[r2SCAN+SOC] TaGeSi (Fdd2): density of states N(E) averaged over approximately E_F ± 0.2 eV = 0.251 states/eV per atom
[r2SCAN+rVV10] hexagonal dinickel silicide: density of states N(E) averaged over approximately E_F ± 0.2 eV = 0.546 states/eV per atom
[LDA] SnHg3Se3Te (P4mm, tetragonal): density of states N(E) averaged over approximately E_F ± 0.2 eV = 0.341 states/eV per atom
[PBEsol] PdNiGe2 (Pmn21, orthorhombic): density of states N(E) averaged over approximately E_F ± 0.2 eV = 0.300 states/eV per atom
[revTPSS] Al3Ni2 (P4/mmm): density of states N(E) averaged over approximately E_F ± 0.2 eV = 0.427 states/eV per atom
[optB88-vdW] RuCoNiSi6 (P3m1): density of states N(E) averaged over approximately E_F ± 0.2 eV = 0.386 states/eV per atom
[PBE] HfTiNbWN4 (P2/m, monoclinic): density of states N(E) averaged over approximately E_F ± 0.2 eV = 0.427 states/eV per atom
[r2SCAN+rVV10] HfZrTiN3 (P3m1): density of states N(E) averaged over approximately E_F ± 0.2 eV = 0.343 states/eV per atom
[PW91] CuGaO2 (P3m1): density of states N(E) averaged over approximately E_F ± 0.2 eV = 0.446 states/eV per atom, avg. Fermi velocity v_F = 1.355 10⁵ m/s, highest spin magnetic moment among all atomic sites = 0.000 μ_B
[RPBE+D3] AuAlSe2 (P3m1): density of states N(E) averaged over approximately E_F ± 0.2 eV = 0.222 states/eV per atom, avg. Fermi velocity v_F = 2.388 10⁵ m/s
[r2SCAN] VNi3 (I4/mmm, tetragonal), lattice fixed to that of VPd3 (remark: doubtful): density of states N(E) averaged over approximately E_F ± 0.2 eV = 1.318 states/eV per atom, avg. Fermi velocity v_F = 2.110 10⁵ m/s, DOS spin polarization near E_F = 69.63 %, highest spin magnetic moment among all atomic sites = 1.859 μ_B
[PBEsol] VMoN2 (P-3m1): density of states N(E) averaged over approximately E_F ± 0.2 eV = 0.465 states/eV per atom, avg. Fermi velocity v_F = 5.011 10⁵ m/s
[PBEsol] Li3TlTe3 (Pm-3m), +0.5% biaxial strain in the (111) plane: density of states N(E) averaged over approximately E_F ± 0.2 eV = 0.444 states/eV per atom
[WC] TiN (titanium nitride): density of states N(E) averaged over approximately E_F ± 0.2 eV = 0.416 states/eV per atom, avg. Fermi velocity v_F = 7.120 10⁵ m/s
[PBEsol] C54 titanium digermanide (Fddd, orthorhombic), -0.75% (001) biaxial strain: density of states N(E) averaged over approximately E_F ± 0.2 eV = 0.363 states/eV per atom, energy relative to the unstrained structure = 1.767 meV per atom, mean in-plane stress σ_∥ (positive = tensile) = -1.951 GPa
[PBEsol] PdCu2 (P-3m1, trigonal) (remark: doubtful): density of states N(E) averaged over approximately E_F ± 0.2 eV = 0.411 states/eV per atom
[LDA (VWN)] Ni3Ag4 (I4/mmm, tetragonal) (remark: doubtful: the run may have ended in a false, metastable or unconverged electronic or spin state): density of states N(E) averaged over approximately E_F ± 0.2 eV = 1.127 states/eV per atom, highest spin magnetic moment among all atomic sites = 0.000 μ_B
[rev-vdW-DF2] MgCuO2 (P4/nmm, tetragonal), lattice fixed to that of MgSnO2 (remark: doubtful): density of states N(E) averaged over approximately E_F ± 0.2 eV = 0.337 states/eV per atom
[PBE] NbMoN2 (P-3m1, trigonal), -0.8% (0001) biaxial strain: density of states N(E) averaged over approximately E_F ± 0.2 eV = 0.399 states/eV per atom, avg. Fermi velocity v_F = 5.946 10⁵ m/s, energy relative to the unstrained structure = 2.919 meV per atom, mean in-plane stress σ_∥ (positive = tensile) = -5.467 GPa
[revTPSS] NiPt3Si4 (I4mm, tetragonal): density of states N(E) averaged over approximately E_F ± 0.2 eV = 0.182 states/eV per atom
[BLYP] FePtPdNi (Pmmm), -3.6% biaxial strain in the (010) plane, other dimensions held: density of states N(E) averaged over approximately E_F ± 0.2 eV = 0.967 states/eV per atom, avg. Fermi velocity v_F = 3.017 10⁵ m/s, DOS spin polarization near E_F = -55.13 %, highest spin magnetic moment among all atomic sites = 3.025 μ_B
[PBE] Hf4SeS3Te4, freestanding sheet, biaxially strained in plane by -2%: density of states N(E) averaged over approximately E_F ± 0.2 eV = 0.245 states/eV per atom
[r2SCAN] Ta2NbSi6 (C222), +1% biaxial strain in the (001) plane (remark: doubtful: the average over energy may be far from the value at the Fermi level itself, and can even change the other way): density of states N(E) averaged over approximately E_F ± 0.2 eV = 0.335 states/eV per atom
[LDA] Zr2S3Te (P3m1, trigonal): density of states N(E) averaged over approximately E_F ± 0.2 eV = 0.504 states/eV per atom
[PBEsol] K2BiNbO6 (P4/mmm, tetragonal) (remark: doubtful): density of states N(E) averaged over approximately E_F ± 0.2 eV = 0.154 states/eV per atom
[PBE] GeWO5 (Pm, monoclinic), lattice fixed to that of SnWO5 (remark: doubtful): density of states N(E) averaged over approximately E_F ± 0.2 eV = 0.072 states/eV per atom
[r2SCAN] TiNbO4 (Cmmm, orthorhombic), +3% (001) biaxial strain: density of states N(E) averaged over approximately E_F ± 0.2 eV = 0.466 states/eV per atom, energy relative to the unstrained structure = 23.10 meV per atom, mean in-plane stress σ_∥ (positive = tensile) = 11.04 GPa
[rev-vdW-DF2] SnCdS2 (P4mm, tetragonal), external pressure of 0.5 GPa (remark: doubtful): density of states N(E) averaged over approximately E_F ± 0.2 eV = 0.160 states/eV per atom
[WC] Nb3Ta3PtAl (R3, rhombohedral): density of states N(E) averaged over approximately E_F ± 0.2 eV = 1.321 states/eV per atom
[r2SCAN] TaSi (Cmmm, orthorhombic): density of states N(E) averaged over approximately E_F ± 0.2 eV = 0.384 states/eV per atom, avg. Fermi velocity v_F = 8.924 10⁵ m/s
[optB86b-vdW] Ta2TiVC4 (C2/m, monoclinic), under uniaxial strain of +2.4% in the [010] direction, other dimensions fixed: density of states N(E) averaged over approximately E_F ± 0.2 eV = 0.431 states/eV per atom
[optB88-vdW] TaPt2S4Se2 (P-3m1, trigonal): density of states N(E) averaged over approximately E_F ± 0.2 eV = 0.325 states/eV per atom